Simulation summary

Formula & Case & Theory & Remark & Barrier height [eV] \\
\hline
otherwise H-covered Ge(001)-2×1 & reaction BCl2* + H* → BCl* + HCl(g) (elimination from an adsorbed fragment; the group's Cl leaves with the other site's H, and its B atom bonds to that site) at the two atoms of one dimer (Ge-BCl2 and Ge-H), 2.56 nm² cell & ωB97M-V//r²SCAN+rVV10 & not checked against measurements & 2.93 \\